Simulation summary

wurtzite GaN, Zn–B defect pair (Zn<sub>Ga</sub>–B<sub>Ga</sub>), defect charge -1, C1 point symmetry by r2SCAN -> shortest B–N bond length at the defect 1.601 Å, net spin magnetic moment 0 μ_B
β-Si<sub>3</sub>N<sub>4</sub> in P6<sub>3</sub>/m, Hf–B defect pair (Hf<sub>Si</sub>–B<sub>Si</sub>), -1 charge state, slightly distorted from Cs to C1 symmetry by HSE06 at r2SCAN's lattice -> shortest B–N bond length at the defect 1.522 Å